Simulation summary

We ran r2SCAN meta-GGA on the (041) face of Mg2RhB6 (magnesium rhodium boride) in Pbam and found that its γ_surf is 1.96 J m⁻². We ran r2SCAN meta-GGA on the (010) face of BeGeAs2 in Pna21 and found that its γ_surf is 0.80 J m⁻². We ran r2SCAN meta-GGA on the (210) face of Ho2InGe2 (holmium indium germanide) in P4/mbm and found that its γ_surf is 0.87 J m⁻². When the (102) face of Al6In8ZnSiP16 in P-4 is calculated with r2SCAN+rVV10, the γ_surf is 1.18 J m⁻². We ran r2SCAN meta-GGA on the (10-12) face of Ca10As6O26 in P-3 and found that its γ_surf is 0.83 J m⁻². When the (011) face of HfTiN (hafnium titanium nitride) in Pmn21 is calculated with r2SCAN meta-GGA, the γ_surf is 2.42 J m⁻². We ran r2SCAN meta-GGA on the (10-11) face of Fe3Mn3Nb2Zr2Si2 in P-6m2 and found that its γ_surf is 2.35 J m⁻². When the (051) face of Zr3Ru2OsB3 (zirconium ruthenium osmium boride) in Amm2 is calculated with r2SCAN meta-GGA, the γ_surf is 2.90 J m⁻². When the (111) face of cryolite-type ScNa3F6 is calculated with r2SCAN+rVV10, the γ_surf is 0.61 J m⁻². We ran r2SCAN meta-GGA on the (10-11) face of InBO3 in P6322 and found that its γ_surf is 1.32 J m⁻². When the (21-30) face of V-Ir-Al compound V3IrAl2 in P6/mmm is calculated with DFT (PBEsol), the γ_surf is 2.52 J m⁻². When the (100) surface of Fe5Co4Ge in Cmmm is calculated with r2SCAN meta-GGA, the γ_surf is 2.38 J m⁻².